Computed values

NaAuC2(110) surface (space group P4/mmm, #123), 7.9 Å film / DFT (r2SCAN) / surface energy: 0.22 J/m²